DFT results

| crystal | symmetry | theory | remark | result |
|---|---|---|---|---|
| monoclinic BaBiO3 | C2/m | HSE06+SOC | - | ni at 600 K 2.4e+17 cm⁻³; ni at 900 K 3e+18 cm⁻³ |
| Ag2AlInSe4 | I-4 | HSE06+SOC | - | ni at 900 K 2.1e+15 cm⁻³ |
| As4Se3 | R-3m | r²SCAN+SOC | The undoped crystal's own electrons and holes change the coefficient by 10 μV/K or more up to 10¹⁹ per cm³ at 300 K, up to 10²⁰ at 600 K and up to 10²⁰ at 900 K, and the second set's often at heavier doping and lower temperature too. Those values, of which some even have their sign reversed, hang on the gap, and on giving electrons and holes the same relaxation time. r2SCAN usually makes a gap too narrow. HSE06 gives these bands a gap of 0.14 eV | ni at 300 K 3.4e+18 cm⁻³; ni at 600 K 2.4e+19 cm⁻³; ni at 900 K 6.4e+19 cm⁻³ |
| RhSi | Pnma | HSE06+SOC | - | ni at 300 K 7e+20 cm⁻³; ni at 600 K 8.1e+20 cm⁻³; ni at 900 K 9.9e+20 cm⁻³ |
| AlB2-type B2Mg | P6/mmm | HSE06+SOC | - | ni at 300 K 7.9e+21 cm⁻³; ni at 600 K 7.9e+21 cm⁻³; ni at 900 K 7.9e+21 cm⁻³ |
| anti-K2NiF4-type Ca4OSb2 | - | HSE06+SOC | - | ni at 900 K 6.8e+15 cm⁻³ |
| Mg2Pb | Fm-3m | r²SCAN+SOC | The undoped crystal's own electrons and holes change the coefficient by 10 μV/K or more up to 10²⁰ per cm³ at 300 K, up to 10²⁰ at 600 K and up to 10²⁰ at 900 K, and the second set's often at heavier doping and lower temperature too. Those values, of which some even have their sign reversed, hang on the overlap, and on giving electrons and holes the same relaxation time. r2SCAN can close a real gap. HSE06 gives these bands no gap | ni at 300 K 7.7e+19 cm⁻³; ni at 600 K 1.1e+20 cm⁻³; ni at 900 K 1.5e+20 cm⁻³ |
| Ag5F8La | I-4m2 | r²SCAN+SOC | The undoped crystal's own electrons and holes change the coefficient by 10 μV/K or more up to 10¹⁹ per cm³ at 900 K, and the second set's often at heavier doping and lower temperature too. Those values hang on the gap, and on giving electrons and holes the same relaxation time. r2SCAN usually makes a gap too narrow. HSE06 gives these bands a gap of 2.62 eV; The holes are so heavy that they may hop rather than move in bands, which the calculation assumes | ni at 900 K 1.7e+17 cm⁻³ |
| YAgSe2 | P-421m | r²SCAN+SOC | - | ni at 900 K 9.2e+15 cm⁻³ |
| BaMgP2Sr | Cmc2_1 | HSE06+SOC | - | ni at 900 K 2.7e+15 cm⁻³ |
| Bi2Te3 | Fmm2 | HSE06+SOC | - | ni at 300 K 5.2e+17 cm⁻³; ni at 600 K 8.7e+18 cm⁻³; ni at 900 K 2.8e+19 cm⁻³ |
| LiSi2B | P42/nmc | HSE06+SOC | - | ni at 900 K 4.9e+15 cm⁻³ |
| Cd2OS | Cmc2_1 | HSE06+SOC | - | ni at 600 K 1.2e+15 cm⁻³; ni at 900 K 7.3e+16 cm⁻³ |
| AgAsSe2 | R-3m | HSE06+SOC | - | ni at 300 K 1.3e+16 cm⁻³; ni at 600 K 2e+18 cm⁻³; ni at 900 K 1.5e+19 cm⁻³ |
| InMgSm | P-62m | HSE06 | - | ni at 300 K 2.5e+20 cm⁻³; ni at 600 K 2.8e+20 cm⁻³; ni at 900 K 3.5e+20 cm⁻³ |
| Cu2InAlS4 | I-4 | r²SCAN+SOC | The undoped crystal's own electrons and holes change the coefficient by 10 μV/K or more up to 10¹⁸ per cm³ at 900 K, and the second set's often at heavier doping and lower temperature too. Those values hang on the gap, and on giving electrons and holes the same relaxation time. r2SCAN usually makes a gap too narrow. HSE06 gives these bands a gap of 2.06 eV | ni at 900 K 6.9e+16 cm⁻³ |